* 4H-carborundum (P6$_3$mc): PET-OMAD-S (machine-learned potential) isotropic shear modulus μ (Hill approximation) 176.9 GPa, Hill-averaged Young's modulus 415.5 GPa, elastic stiffness constant C$_{11}$ 474.1 GPa, elastic stiffness constant C$_{12}$ 111.9 GPa, elastic stiffness constant C$_{13}$ 53.33 GPa, elastic stiffness constant C$_{33}$ 530.9 GPa; vs measured: Young's modulus 480 GPa (4H, single crystal, 298 K, p-type layer, doubly-clamped beams, resonant beam frequency), C11 502 GPa (hexagonal (4H, 6H), single crystal, one value given for both 4H and 6H), C12 95 GPa (hexagonal (4H, 6H), single crystal, one value given for both 4H and 6H), C13 56 GPa (hexagonal (4H, 6H), single crystal, one value given for both 4H and 6H), C33 553 GPa (4H, 300 K); SiC (phase not stated): shear modulus 181 GPa (sublimed, 3.157 g/cm3)
* Br$_2$I$_2$In$_2$Sn (C2/m): SevenNet-l3i5 (machine-learned potential) isotropic shear modulus μ (Hill approximation) 3.71 GPa, Hill-averaged Young's modulus 9.87 GPa, VRH Poisson's ratio 0.331, polycrystalline P-wave velocity 1.815 km/s, v$_t$ (polycrystal) 0.912 km/s, θ$_D$ from elastic constants 88.61 K
* barium indium oxide (P2$_1$/c): PBEsol isotropic shear modulus μ (Hill approximation) 10.85 GPa, Hill-averaged Young's modulus 30.65 GPa, VRH Poisson's ratio 0.412, polycrystalline P-wave velocity 3.902 km/s, v$_t$ (polycrystal) 1.506 km/s
* NbVW (Imma): PET-MAD-S 1.6 (machine-learned potential) isotropic shear modulus μ (Hill approximation) 81.12 GPa, Hill-averaged Young's modulus 212.2 GPa, VRH Poisson's ratio 0.307, polycrystalline P-wave velocity 5.125 km/s, v$_t$ (polycrystal) 2.702 km/s, θ$_D$ from elastic constants 354.6 K
* In3GaS3Se3 (R3): r2SCAN isotropic shear modulus μ (Hill approximation) 21.86 GPa, Hill-averaged Young's modulus 59.77 GPa, elastic stiffness constant C$_{11}$ 116.8 GPa, elastic stiffness constant C$_{12}$ 71.34 GPa, elastic stiffness constant C$_{13}$ 47.10 GPa, elastic stiffness constant C$_{33}$ 112.9 GPa
* AuK$_2$Sb (Cmcm): PET-OMAD-S (machine-learned potential) isotropic shear modulus μ (Hill approximation) 8.03 GPa, Hill-averaged Young's modulus 20.86 GPa, VRH Poisson's ratio 0.299, polycrystalline P-wave velocity 2.355 km/s, v$_t$ (polycrystal) 1.261 km/s, θ$_D$ from elastic constants 131.2 K
* ordered AlAs$_{0.25}$P$_{0.75}$ (Pmm2): MACE-MPA-0 (machine-learned potential) isotropic shear modulus μ (Hill approximation) 42.84 GPa, Hill-averaged Young's modulus 111.6 GPa, VRH Poisson's ratio 0.303, Vickers hardness (empirical model) 6.469 GPa, polycrystalline P-wave velocity 7.502 km/s, v$_t$ (polycrystal) 3.991 km/s
* Sb2SeS3 (Cm): PET-MAD-S 1.6+D3(BJ) (machine-learned potential) isotropic shear modulus μ (Hill approximation) 14.27 GPa, Hill-averaged Young's modulus 36.15 GPa, Γ-point frequency of the computational cell's topmost phonon branch 361.6 cm⁻¹, excess enthalpy over a mechanical mixture of C2/m SbSe$_2$ and C2/m SbS$_2$ -3.027 meV atom⁻¹, VRH Poisson's ratio 0.267
* Cd$_6$Se$_5$Te (Cm): PET-OMat-S (machine-learned potential) isotropic shear modulus μ (Hill approximation) 15.10 GPa, Hill-averaged Young's modulus 40.46 GPa, Γ-point frequency of the computational cell's topmost phonon branch 180.0 cm⁻¹, excess enthalpy over a mechanical mixture of R3m CdSe and R3m CdTe 7.865 meV atom⁻¹, VRH Poisson's ratio 0.340, polycrystalline P-wave velocity 3.409 km/s
* CsIO$_4$ (F$\bar{4}$3m): PBEsol isotropic shear modulus μ (Hill approximation) 3.99 GPa, Hill-averaged Young's modulus 10.53 GPa, elastic stiffness constant C$_{11}$ 15.80 GPa, elastic stiffness constant C$_{12}$ 6.75 GPa, elastic stiffness constant C$_{44}$ 3.67 GPa
* zirconium orthogermanate (I4$_1$/amd): r2SCAN isotropic shear modulus μ (Hill approximation) 90.41 GPa, Hill-averaged Young's modulus 237.5 GPa, elastic stiffness constant C$_{11}$ 372.9 GPa, elastic stiffness constant C$_{12}$ 82.89 GPa, elastic stiffness constant C$_{13}$ 145.5 GPa, elastic stiffness constant C$_{33}$ 440.7 GPa
* Lu$_2$MgO$_6$Si (R$\bar{3}$): PET-OMat-S (machine-learned potential) isotropic shear modulus μ (Hill approximation) 80.79 GPa, Hill-averaged Young's modulus 203.1 GPa, elastic stiffness constant C$_{11}$ 307.0 GPa, elastic stiffness constant C$_{12}$ 112.5 GPa, elastic stiffness constant C$_{13}$ 39.48 GPa, elastic stiffness constant C$_{33}$ 269.7 GPa
* Ag$_4$Al$_2$Gd$_5$Y (I4/mmm): SevenNet-0 (machine-learned potential) isotropic shear modulus μ (Hill approximation) 15.57 GPa, Hill-averaged Young's modulus 43.02 GPa, Γ-point frequency of the computational cell's topmost phonon branch 206.5 cm⁻¹, excess enthalpy over a mechanical mixture of P4/mmm Y$_3$Ag$_2$Al and P4/mmm Gd$_3$Ag$_2$Al 0.006 meV atom⁻¹, VRH Poisson's ratio 0.381, polycrystalline P-wave velocity 3.267 km/s
* Ge$_2$O$_9$Si$_2$Sn (C2): HSE06 isotropic shear modulus μ (Hill approximation) 50.30 GPa, Hill-averaged Young's modulus 130.6 GPa, Γ-point frequency of the computational cell's topmost phonon branch 1096 cm⁻¹, excess enthalpy over a mechanical mixture of C2 SnGe$_4$O$_9$ and C2 SnSi$_4$O$_9$ -15.31 meV atom⁻¹, VRH Poisson's ratio 0.298, polycrystalline P-wave velocity 6.185 km/s
* Hg$_6$Te$_7$Zn (R3m): PBEsol isotropic shear modulus μ (Hill approximation) 14.77 GPa, Hill-averaged Young's modulus 39.72 GPa, elastic stiffness constant C$_{11}$ 65.95 GPa, elastic stiffness constant C$_{12}$ 32.58 GPa, elastic stiffness constant C$_{13}$ 28.71 GPa, elastic stiffness constant C$_{33}$ 72.83 GPa
* ZrTiSi (I4/mmm): MACE-MPA-0 (machine-learned potential) isotropic shear modulus μ (Hill approximation) 76.79 GPa, Hill-averaged Young's modulus 192.9 GPa, elastic stiffness constant C$_{11}$ 183.9 GPa, elastic stiffness constant C$_{12}$ 106.7 GPa, elastic stiffness constant C$_{13}$ 86.19 GPa, elastic stiffness constant C$_{33}$ 269.7 GPa
* BGa$_2$LuRu$_2$ (P4/mmm): SevenNet-l3i5 (machine-learned potential) isotropic shear modulus μ (Hill approximation) 46.31 GPa, Hill-averaged Young's modulus 125.3 GPa, elastic stiffness constant C$_{11}$ 284.2 GPa, elastic stiffness constant C$_{12}$ 95.45 GPa, elastic stiffness constant C$_{13}$ 78.96 GPa, elastic stiffness constant C$_{33}$ 217.1 GPa
* Ca$_3$Pt$_4$Zn (I4/mmm): PET-OMAD-S (machine-learned potential) isotropic shear modulus μ (Hill approximation) 31.45 GPa, Hill-averaged Young's modulus 85.31 GPa, elastic stiffness constant C$_{11}$ 128.9 GPa, elastic stiffness constant C$_{12}$ 66.18 GPa, elastic stiffness constant C$_{13}$ 93.20 GPa, elastic stiffness constant C$_{33}$ 141.2 GPa
* CaGe4O9 (C2): rigid-ion Morse (force field) isotropic shear modulus μ (Hill approximation) 45.40 GPa, Hill-averaged Young's modulus 119.7 GPa, VRH Poisson's ratio 0.318, polycrystalline P-wave velocity 6.219 km/s, v$_t$ (polycrystal) 3.212 km/s, θ$_D$ from elastic constants 457.8 K
* Ti5Ag3 (P-4m2): PET-OMat-S (machine-learned potential) isotropic shear modulus μ (Hill approximation) 53.63 GPa, Hill-averaged Young's modulus 138.8 GPa, elastic stiffness constant C$_{11}$ 208.4 GPa, elastic stiffness constant C$_{12}$ 63.63 GPa, elastic stiffness constant C$_{13}$ 60.60 GPa, elastic stiffness constant C$_{33}$ 227.6 GPa
* La4Co3IrGe4 (I-42m): PET-OMat-S (machine-learned potential) isotropic shear modulus μ (Hill approximation) 24.58 GPa, Hill-averaged Young's modulus 62.97 GPa, Γ-point frequency of the computational cell's topmost phonon branch 235.2 cm⁻¹, excess enthalpy over a mechanical mixture of P4/nmm LaCoGe and P4/nmm LaIrGe 7.785 meV atom⁻¹, VRH Poisson's ratio 0.281, polycrystalline P-wave velocity 3.201 km/s
* Ca3PdAs4 (Immm): PBEsol isotropic shear modulus μ (Hill approximation) 25.87 GPa, Hill-averaged Young's modulus 67.60 GPa, VRH Poisson's ratio 0.306, polycrystalline P-wave velocity 4.466 km/s, v$_t$ (polycrystal) 2.359 km/s, θ$_D$ from elastic constants 274.1 K
* In7AsSb6 (R3m): PET-MAD-S 1.6 (machine-learned potential) isotropic shear modulus μ (Hill approximation) 21.45 GPa, Hill-averaged Young's modulus 55.58 GPa, elastic stiffness constant C$_{11}$ 78.49 GPa, elastic stiffness constant C$_{12}$ 30.43 GPa, elastic stiffness constant C$_{13}$ 26.43 GPa, elastic stiffness constant C$_{33}$ 84.20 GPa
* NaPZn (P$\bar{6}$m2): MACE-MPA-0+D3(BJ) (machine-learned potential) isotropic shear modulus μ (Hill approximation) 27.91 GPa, Hill-averaged Young's modulus 71.46 GPa, elastic stiffness constant C$_{11}$ 142.4 GPa, elastic stiffness constant C$_{12}$ 68.05 GPa, elastic stiffness constant C$_{13}$ 15.70 GPa, elastic stiffness constant C$_{33}$ 64.61 GPa
* In$_2$LaNi$_4$Y (P$\bar{6}$m2): PET-OMat-S (machine-learned potential) isotropic shear modulus μ (Hill approximation) 33.93 GPa, Hill-averaged Young's modulus 89.42 GPa, elastic stiffness constant C$_{11}$ 147.8 GPa, elastic stiffness constant C$_{12}$ 84.23 GPa, elastic stiffness constant C$_{13}$ 50.38 GPa, elastic stiffness constant C$_{33}$ 99.51 GPa
* S$_4$ScY$_3$ (Pm$\bar{3}$m): PET-OMAD-S (machine-learned potential) isotropic shear modulus μ (Hill approximation) 43.52 GPa, Hill-averaged Young's modulus 114.2 GPa, Γ-point frequency of the computational cell's topmost phonon branch 321.3 cm⁻¹, excess enthalpy over a mechanical mixture of Fm$\bar{3}$m YS and Fm$\bar{3}$m ScS 26.21 meV atom⁻¹, VRH Poisson's ratio 0.311, polycrystalline P-wave velocity 5.845 km/s
* O$_4$PbZr (Cmmm): SevenNet-l3i5 (machine-learned potential) isotropic shear modulus μ (Hill approximation) 60.69 GPa, Hill-averaged Young's modulus 160.8 GPa, VRH Poisson's ratio 0.325, polycrystalline P-wave velocity 5.709 km/s, v$_t$ (polycrystal) 2.908 km/s, θ$_D$ from elastic constants 402.8 K
* Br$_6$SnZr (R$\bar{3}$): PET-OMAD-S (machine-learned potential) isotropic shear modulus μ (Hill approximation) 10.15 GPa, Hill-averaged Young's modulus 25.09 GPa, elastic stiffness constant C$_{11}$ 28.79 GPa, elastic stiffness constant C$_{12}$ 5.48 GPa, elastic stiffness constant C$_{13}$ 11.51 GPa, elastic stiffness constant C$_{33}$ 28.80 GPa
* CSiSn$_8$ (I$\bar{4}$): PET-OMAD-S (machine-learned potential) isotropic shear modulus μ (Hill approximation) 22.24 GPa, Hill-averaged Young's modulus 58.47 GPa, elastic stiffness constant C$_{11}$ 76.58 GPa, elastic stiffness constant C$_{12}$ 36.51 GPa, elastic stiffness constant C$_{13}$ 42.63 GPa, elastic stiffness constant C$_{33}$ 76.29 GPa
* Hg3SSeTe (Imm2): Stillinger-Weber (force field) isotropic shear modulus μ (Hill approximation) 17.11 GPa, Hill-averaged Young's modulus 46.18 GPa, VRH Poisson's ratio 0.350, polycrystalline P-wave velocity 3.025 km/s, v$_t$ (polycrystal) 1.455 km/s, θ$_D$ from elastic constants 158.9 K
* CaSbZr (P4/nmm): PET-OMAD-S (machine-learned potential) isotropic shear modulus μ (Hill approximation) 28.27 GPa, Hill-averaged Young's modulus 72.87 GPa, elastic stiffness constant C$_{11}$ 83.17 GPa, elastic stiffness constant C$_{12}$ 57.29 GPa, elastic stiffness constant C$_{13}$ 32.91 GPa, elastic stiffness constant C$_{33}$ 105.3 GPa
* ordered In$_{0.2}$Al$_{0.8}$Sb$_{0.8}$As$_{0.2}$ (R3m): PET-OMat-S (machine-learned potential) isotropic shear modulus μ (Hill approximation) 25.42 GPa, Hill-averaged Young's modulus 64.82 GPa, elastic stiffness constant C$_{11}$ 84.43 GPa, elastic stiffness constant C$_{12}$ 30.33 GPa, elastic stiffness constant C$_{13}$ 26.65 GPa, elastic stiffness constant C$_{33}$ 96.47 GPa